* HfS2O8 [Pnma]: r2SCAN calculated bandgap energy 4.98 eV
* Cs3SbS4 [Pnma]: HSE06 calculated bandgap energy 3.42 eV